compound	system	functional	remark	result
InGaZnO4 quenched into the amorphous state at 270 K ps⁻¹	O atom (neighbours Ga at 1.98 Å (which has 5 O), In at 2.07 Å (4 O), In at 2.08 Å (5 O); 3.18 Å from the defect) at an O vacancy (charge +2; the missing O was bonded to 2 In, 1 Ga and 1 Zn; nearest metals In at 2.3 Å, Zn at 2.5 Å, In at 3.0 Å, Ga at 3.3 Å and Ga at 3.4 Å)	r2SCAN with a full core hole	such values missed their lab check; a learned potential made the glass; includes a lasting rearrangement of the glass	O K-edge absorption onset shift relative to the same atom without the defect -0.56 eV; O K-edge XAS spectral centroid relative to that of the same atom in the absence of the defect 0.17 eV
HfSiO4 on Si(001)	Hf atom (bonded to 4 O at 1.92 to 2.27 Å and 1 Si at 2.81 Å; 2.0 Å from the defect's centre; 1.6 Å into the amorphous HfSiO4 from the interface) at an O vacancy (charge 0; 2.8 Å into the amorphous HfSiO4 from the interface) in a stack	r2SCAN ΔSCF on HSE06 geometries	atoms' shifts narrowly missed their lab check; one small model of the interface; includes a wider rearrangement of the stack; atoms move off their sites; the frozen core made Hf's shifts 21% too large in test molecules	Hf 4f BE shift (reference: mean peak position inside the amorphous HfSiO4, defect absent) -1.03 eV